{"compound": "Mg₈Sc₈Sn₈PN₂₃", "space_group": "P1", "method": "DFT-HSE06", "calculated largest spacing between adjacent energy levels near the Fermi level [eV]": 2.925, "calculated energy gap between occupied and unoccupied states [eV]": 2.925}
{"compound": "NaCN₄H₃O", "space_group": "Pmma", "system": "B substitutional on C (B_{C}), substitution level 1/4", "method": "r2SCAN+D3(BJ)", "calculated largest spacing between adjacent energy levels near the Fermi level [eV]": 2.625, "calculated energy gap between occupied and unoccupied states [eV]": 0.888}
{"compound": "pyrochlore Ca₂Nb₂O₇", "system": "Cu substitutional on Ca (Cu_{Ca}), substitution level 1/8", "method": "DFT-HSE06", "remark": "doubtful", "calculated largest spacing between adjacent energy levels near the Fermi level [eV]": 2.656, "experimental value": "undoped Ca2Nb2O7 (phase not stated): band gap = 4.3 eV (powder)"}
{"compound": "Sr3Sn2O7", "space_group": "Cmcm", "system": "Ag substituting for Sr (8-fold site), 1 in 6", "method": "DFT-PBEsol", "calculated largest spacing between adjacent energy levels near the Fermi level [eV]": 1.522, "calculated energy gap between occupied and unoccupied states [eV]": 0.000}
{"compound": "SrSnF₆", "space_group": "P312", "system": "Pb substitutional on Sn (Pb_{Sn}), substitution level 1/6", "method": "DFT-PBEsol", "calculated largest spacing between adjacent energy levels near the Fermi level [eV]": 4.244, "calculated energy gap between occupied and unoccupied states [eV]": 4.244}
{"compound": "RbBr₂Cl", "space_group": "P1̄", "system": "I substitutional on Cl (I_{Cl}), substitution level 1/6", "method": "DFT-r2SCAN", "calculated largest spacing between adjacent energy levels near the Fermi level [eV]": 2.058, "calculated energy gap between occupied and unoccupied states [eV]": 2.058}
{"compound": "B₅SbAs₄", "space_group": "R3m", "method": "DFT (LDA)", "calculated largest spacing between adjacent energy levels near the Fermi level [eV]": 0.626, "calculated energy gap between occupied and unoccupied states [eV]": 0.626}
{"compound": "SnSiGe₂", "space_group": "C222", "system": "neutral Sn-on-Ge antisite (Sn_{Ge}) (site 1 of 2), 24-atom simulation cell", "method": "DFT-HSE06", "calculated largest spacing between adjacent energy levels near the Fermi level [eV]": 0.798, "calculated energy gap between occupied and unoccupied states [eV]": 0.798}
{"compound": "LiNbO3-type ZnTiO₃", "space_group": "R3c", "system": "Pb substitutional on Zn (Pb_{Zn}), substitution level 1/8", "method": "DFT-PBEsol", "calculated largest spacing between adjacent energy levels near the Fermi level [eV]": 1.944, "calculated energy gap between occupied and unoccupied states [eV]": 1.944, "experimental value": "undoped ZnTiO3 (R-3): band gap = 3.1 eV"}
{"compound": "Tl₂GeF₆", "space_group": "Fm3̄m", "system": "Cl substitutional on F (Cl_{F}), substitution level 1/24", "method": "GW (G₀W₀@r2SCAN)", "calculated largest spacing between adjacent energy levels near the Fermi level [eV]": 7.215, "calculated energy gap between occupied and unoccupied states [eV]": 7.215}
{"compound": "In₄Ga₂AlP₇", "space_group": "Cm", "system": "neutral Al-on-P antisite (Al_{P}) (site 3 of 7), 42-atom simulation cell", "method": "vdW-DF-cx", "remark": "doubtful: the moment doesn't fit the electron count, so bands are partly filled on this k-mesh", "calculated largest spacing between adjacent energy levels near the Fermi level [eV]": 0.885, "calculated energy gap between occupied and unoccupied states [eV]": 0.000}
{"compound": "GaAlSe₃", "system": "nanosheet", "method": "r2SCAN+D3(BJ)-ATM", "calculated largest spacing between adjacent energy levels near the Fermi level [eV]": 2.524, "calculated energy gap between occupied and unoccupied states [eV]": 2.524}
{"compound": "Tl₂ReCl₆", "space_group": "Fm3̄m", "method": "DFT-HSE06", "remark": "not the ground state", "calculated largest spacing between adjacent energy levels near the Fermi level [eV]": 2.596, "calculated energy gap between occupied and unoccupied states [eV]": 2.596, "max. atomic spin moment ms [μ_B]": 2.593}
{"compound": "orthorhombic-II HfO₂", "method": "DFT-HSE06", "calculated largest spacing between adjacent energy levels near the Fermi level [eV]": 4.912, "calculated energy gap between occupied and unoccupied states [eV]": 4.912, "experimental value": "HfO2 (phase not stated): band gap = 6.0 eV (gate oxide)"}
{"compound": "Sc₅Cu₅O₁₃", "space_group": "P1", "method": "PBE0", "remark": "doubtful", "calculated largest spacing between adjacent energy levels near the Fermi level [eV]": 1.224, "calculated energy gap between occupied and unoccupied states [eV]": 1.224, "max. atomic spin moment ms [μ_B]": 0.690}
{"compound": "MnAlF₅", "space_group": "Cmcm", "system": "Ga substitutional on Al (Ga_{Al}), substitution level 1/6", "method": "evGW@r2SCAN", "calculated largest spacing between adjacent energy levels near the Fermi level [eV]": 8.925, "calculated energy gap between occupied and unoccupied states [eV]": 8.925}